Within rev-vdW-DF2//r2SCAN+rVV10, SiHMe3 adsorbed on a free monolayer of MoS2 (coverage 0.72 per nm², intact) (remark: not checked against measurements) is found to have an E_ads (negative for stable adsorption) of -0.33 eV.
Within vdW-DF2, CO adsorbed on bare Ti(0001) (coverage 0.84 per nm², intact) (remark: the same calculation in r2SCAN+rVV10 missed its lab check) is found to have an E_ads (negative for stable adsorption) of -2.84 eV.
An O atom (bonded to C; O-C 1.17 Å; one of 2 alike) of intact adsorbed tricarbonyl(1,3-cyclohexadiene)ruthenium on bare Cu(111) surface (adsorption density 1.14 nm⁻²) was studied in PBEsol ΔSCF on r2SCAN+rVV10 geometries (remark: not checked against measurements; at best metastable, as a reacted form is lower), where its core-level O 1s binding-energy shift (relative to O bonded to C in gaseous Ru(chd)(CO)3, after adding the adsorbate-free surface's work function) equals -2.46 eV.
monoclinic HfO2 (P21/c) with compensating vacancies on 1.56% of the O sites and 6.25 cat.% Al successively filling adjacent cation planes perpendicular to the b axis of the polar phase (unstrained Hf30Al2O63 supercell) was studied in LDA (remark: not checked against measurements), where its ε∞ (mean) equals 4.87.
Within scalar-relativistic ωB97M-V, the Cu–Cd pair (neutral atoms, isolated) (most stable electronic state found, E = 0 for the dissociated atoms) (remark: not checked against measurements) is found to have an interaction energy at a separation of 0.3 Å of 8713.3 eV, an interaction energy at a separation of 0.35 Å of 5850.9 eV, an interaction energy at a separation of 0.4 Å of 4072.2 eV, an interaction energy at a separation of 0.45 Å of 2938.9 eV, an interaction energy at a separation of 0.5 Å of 2114.1 eV and an interaction energy at a separation of 0.6 Å of 1110.9 eV.
the reactant complex of the gas-phase reaction Hf(MeCp)2(CH3)2 + HOSiH2OSiH2OH → Hf(OSiH2OSiH2OH)(MeCp)2(CH3) + CH4 (singlet; second reactant: a molecular model of a pair of neighbouring silanols; surface modeled: silica) was studied in r2SCAN-D4//ωB97X-D3(BJ) (remark: not checked against measurements), where its H − H(separated reactants) at 298 K equals -28.9 kJ/mol.
the [WO(OH)3(H2O)2] species in an aqueous medium (distorted octahedron, spin multiplicity 2) was studied in B3LYP-D4/C-PCM with no outer waters, where its tungsten–oxo bond distance equals 1.729 angstrom, its shortest W–O(hydroxide) distance equals 1.953 angstrom, its longest W–OH bond length equals 1.991 angstrom, its shortest W–OH2 bond length equals 2.185 angstrom and its longest W–O(H2O) bond equals 2.422 angstrom.
Within ωB97M-V/C-PCM//B3LYP-D4, the breaking of the Si–O bond by an aqueous HF2⁻ ion in a Si(NH2)3-OSiH3 cluster representing silicon oxynitride (3 extra explicit H2O, [etchant] = 1 M, associative alternative to the lowest pathway found) (remark: this method missed its lab check) is found to have an activation free energy at 25 °C (largest rise from the reactants or any earlier minimum) of 85.8 kJ/mol.
The reaction O-H* + O-Hf(NEtMe)3* → (O)2Hf(NEtMe)2* + HNEtMe (later ligand exchange; following O-H* + Hf(NEtMe)4 → O-Hf(NEtMe)3* + HNEtMe; the grafted Hf is bonded to two O and one OH of the surface) on monoclinic HfO2(001) with a bridging hydroxyl coverage of 7.6 OH/nm² (surface supercell of 1.06 nm²) was studied in RPBE//r2SCAN+rVV10 (remark: r2SCAN+rVV10 missed its lab check on barriers), where its barrier height equals 0.28 eV, its reverse barrier from the adsorbed products equals 1.16 eV and its overall activation energy, largest rise from any state to a later one, with desorption included equals 0.28 eV.
Within r2SCAN-D4/SMD//B3LYP-D4 with no outer waters, the substitution equilibrium [La(H2O)9]³⁺ + F⁻ ⇄ [LaF(H2O)8]²⁺ + H2O in aqueous medium (remark: the same calculation in ωB97M-V/SMD missed its lab check; the method's mean absolute error on like measurements is 8.8 log units) is found to have a log10 of the association constant at 25 °C of 15.9.
A C atom (in C6H14NSi; bonded to H, N and 2 C; one of 2 alike) of reacted SiH3(NiPr2) (split into C6H14NSi (on Ru) and 3 × H (on Ru)) on bare Ru(0001) surface (adsorption density 0.99 nm⁻²) was studied in RPBE ΔSCF on r2SCAN+rVV10 geometries (remark: its lab check passed, but had no case like this; other products may be lower; the hole is probably overscreened in this small cell; a charge-transfer final state, so the main line may lie higher), where its binding energy of the C 1s photoemission line (zero at the Fermi level, calibrated using one measured line) equals 285.86 eV.
Reacted atomic Cl (bonded to the surface, from which CH3 came loose) on amorphous SiO2 with 4.1 Si-CH3 per nm² (coverage 0.69 per nm²) was studied in r2SCAN on r2SCAN+rVV10 geometries (remark: one small patch, and a learned potential made the glass; other products may be lower), where its ΔE_vac relative to the adsorbate-free surface equals 0.19 eV.
An ordered monolayer of the carboxylic acid C19H38O2 (R-COOH → RCOO* + ½ H2, R = octadecyl) on clean tantalum (110) surface (molecular coverage 4.35 nm⁻², 1 per periodic cell) was studied in optB88-vdW on rev-vdW-DF2 geometries (remark: not checked against measurements; a carboxylate has bent over, and binds through its carbon too), where its energy of reaction per attached molecule starting from the unfunctionalised substrate and the gas (negative if downhill) equals -5.34 eV.
A Pt atom occupying an Al lattice site (PtAl) in corundum (alumina) was studied in HSE06, where its lowest stable charge state equals -3 e.
Within PBE0-D3(BJ), gaseous [NiBr2]2 (remark: a ground state's spin is unsure) is found to have a minimum Ni-Br distance from the central atom to a ligand of 2.218 angstrom, a longest nickel-bromine distance from centre to ligand of 2.380 angstrom, an IAO net atomic charge on the central nickel atom of 1.05 e, a QTAIM charge on the central Ni of 0.96 e and a M···M distance (M = central atom) of 3.194 angstrom.
Within RPBE, MeNH2 adsorbed on bare C54-TiSi2(001) (coverage 0.64 per nm², intact) (remark: not checked against measurements; the thin slab distorts; the surface is metastable, as it has a lower form) is found to have an E_ads (negative for stable adsorption) of -0.85 eV.